formula	space group	case	theory	remark	result
MgYNO	#123	-	DFT (LDA)	-	bulk modulus 169 GPa
YLu3Co4	#8	-	SevenNet-l3i5 (machine-learned potential)	doubtful: it relaxed to a cell whose proportions differ from the given one's by over 8%	formation energy -0.31 eV/atom
HfTeSe	#12	under biaxial strain of -1.5% in the (100) plane	rVV10	without LO-TO splitting	highest zone-center phonon frequency 198 cm-1
Mg2Sn2Se3Te	#8	-	CAM-B3LYP	-	computed smallest direct gap 3.141 eV